| Compound | Space group | Case | Method | Remark | Result |
|---|---|---|---|---|---|
| SiC | P63mc | 6H polytype, in shear on (0001) along [2-1-10], other stresses relaxed | r2SCAN | - | strain normal to the plane (at 21% shear strain) 0.6 %; strain normal to the plane (at 24.5% shear strain) 0.8 %; strain normal to the plane (at 28% shear strain) 0.8 %; strain normal to the plane (at 31.5% shear strain) 0.8 % |
| InAs | F-43m | in biaxial tension in (110), equal strains in the plane, free along its normal | r2SCAN | - | strain normal to the plane (at 0.8% biaxial strain) -0.5 %; strain normal to the plane (at 2% biaxial strain) -1.3 %; strain normal to the plane (at 4% biaxial strain) -2.3 %; strain normal to the plane (at 6% biaxial strain) -3.1 %; strain normal to the plane (at 8% biaxial strain) -3.8 %; strain normal to the plane (at 10% biaxial strain) -4.5 % |
| Au | Fm-3m | in shear on (111) along [1-10], other stresses relaxed | r2SCAN | - | strain normal to the plane (at 1.4% shear strain) 0.0 %; strain normal to the plane (at 3.5% shear strain) 0.1 %; strain normal to the plane (at 5.2% shear strain) 0.3 %; strain normal to the plane (at 6.1% shear strain) 0.5 %; strain normal to the plane (at 7% shear strain) 0.6 %; strain normal to the plane (at 8.3% shear strain) 0.9 % |
| CuBe | Pm-3m | in shear on (112) along [-1-11], other stresses relaxed | r2SCAN | the structure may change to another form before the highest stress | strain normal to the plane (at 31.5% shear strain) 6.7 %; strain normal to the plane (at 35% shear strain) 6.7 % |
| PtAl2 | Fm-3m | fluorite-type structure, under a constant hydrostatic pressure of 4 GPa, in shear on (001) along [110], other stresses relaxed, stress and strain counted from the hydrostatic state | r2SCAN | past the first instability in r2SCAN | strain normal to the plane (at 31.5% shear strain) -12.0 %; strain normal to the plane (at 35% shear strain) -14.7 % |
| W | Pm-3n | A15 structure, in shear on (001) along [110], other stresses relaxed | r2SCAN | - | strain normal to the plane (at 21% shear strain) 0.8 %; strain normal to the plane (at 24.5% shear strain) 1.0 % |
| ZrC | Fm-3m | in shear on (111) along [11-2], other stresses relaxed | r2SCAN | past the first instability in r2SCAN | strain normal to the plane (at 17.5% shear strain) 2.3 %; strain normal to the plane (at 21% shear strain) 3.2 %; strain normal to the plane (at 24.5% shear strain) 4.3 %; strain normal to the plane (at 28% shear strain) 5.5 %; strain normal to the plane (at 31.5% shear strain) 6.8 %; strain normal to the plane (at 35% shear strain) 8.3 % |
| Be | P63/mmc | in shear on (0001) along [1-100], other stresses relaxed | r2SCAN | - | strain normal to the plane (at 1.4% shear strain) 0.0 %; strain normal to the plane (at 3.5% shear strain) 0.1 %; strain normal to the plane (at 7% shear strain) 0.4 %; strain normal to the plane (at 10.5% shear strain) 0.9 %; strain normal to the plane (at 12.2% shear strain) 1.2 %; strain normal to the plane (at 14% shear strain) 1.4 % |